Calculated properties

S2Sn3Te4 in #156, uniaxial [11-20] strain of +3% by HSE06+D3(BJ) → density of electronic states g(E) within roughly 0.2 eV on either side of the Fermi level 0.173 states/eV per atom
ordered Hg0.2Cd0.8S0.2Se0.8 in #160 by Stillinger-Weber (force field) → average volume per atom 27.2 Å³/atom